First-principles data

[PBE] tetragonal HfZrSr₂O₆ in P4mm, #99 (remark: doubtful): directionally averaged hole effective mass (harmonic mean) = 1.489 m_e
[LDA] pyrophanite (TiMnO₃), strained +3.38% in shear between [1-100] and [11-20] (remark: doubtful): directionally averaged hole effective mass (harmonic mean) = 4.020 m_e
[PBE+D3] rhombohedral ordered Ga₀.₅Al₁.₅O₃ in R3, #146, biaxially strained by -1.2% in the (0001) plane (remark: doubtful): directionally averaged hole effective mass (harmonic mean) = 1.826 m_e
[PBEsol] trigonal Hf₃SnO₈ in P3m1, #156, biaxially strained by -2% in the (10-10) plane (remark: doubtful): directionally averaged hole effective mass (harmonic mean) = 1.786 m_e, strain energy per atom = 5.217 meV per atom
[SCAN] monoclinic Sn₃HfO₈ in P2, #3, in the HfTi₃O₈ lattice (remark: doubtful): directionally averaged hole effective mass (harmonic mean) = 2.518 m_e
[PBE] GaScN2 in Pmc21, on the lattice of GaAlN2: directionally averaged hole effective mass (harmonic mean) = 1.711 m_e
[PBE+D3(BJ)] rhombohedral GaS in R-3m, #166, biaxially strained by +1.2% in the (0001) plane: directionally averaged hole effective mass (harmonic mean) = 0.344 m_e, strain energy per atom = 2.208 meV per atom, mean in-plane stress (negative in compression) = 1.486 GPa
[PBEsol] cubic ZnMgLi₂H₆ in Fm-3m, #225: directionally averaged hole effective mass (harmonic mean) = 0.515 m_e
[GFN1-xTB (tight binding)] orthorhombic MoW₃S₆Se₂ in Imm2, #44, biaxially strained by +1% in the (010) plane: directionally averaged hole effective mass (harmonic mean) = 0.871 m_e, strain energy per atom = 2.313 meV per atom, mean in-plane stress (negative in compression) = 2.078 GPa
[PBE] cubic BiAlCa₂O₆ in Fm-3m, #225, P = 6 GPa (remark: doubtful): directionally averaged hole effective mass (harmonic mean) = 0.978 m_e
[PBE] Cs2BaPbCl6 in P4/mmm, at 4 GPa: directionally averaged hole effective mass (harmonic mean) = 0.281 m_e
[LDA] orthorhombic SiSe₂, (100) plane strained biaxially by +1%, remaining dimensions unchanged: directionally averaged hole effective mass (harmonic mean) = 1.134 m_e, strain energy per atom = 1.095 meV per atom, mean in-plane stress (negative in compression) = 0.654 GPa